Computed values

1. SrRh₂O₄ (P2₁/m, monoclinic): harmonic phonons in HSE06 (as a correction to r²SCAN's) rms vibrational amplitude of strontium along a single axis at 298 K with the HSE06 hybrid functional 0.081 Å, mean vibration frequency ⟨ω⟩ of strontium atoms at the HSE06 level 141 cm^-1